compound; space group; case; method; remark; result
monoclinic In2BAl3N6; Cm, no. 8; -; HSE06@PBE; -; calculated band gap 2.77 eV
trigonal ordered WSe0.75Te1.25; P3m1, no. 156; -; HSE06@PBE; -; calculated band gap 1.05 eV
Y6AlC2Pb; P4/mmm; -3% biaxial strain in the (001) plane; DFT-r2SCAN; doubtful: it includes the strain energy of another functional's geometry; strain-induced change in total energy 68.41 meV atom⁻¹
monoclinic Al2Ga2SiO8; C2/m, no. 12; +0.8% isotropic strain within the (001) plane; DFT-PBE; -; "strain-induced change in total energy 1.229 meV atom⁻¹; mean in-plane normal stress in the tension-positive convention 2.721 GPa"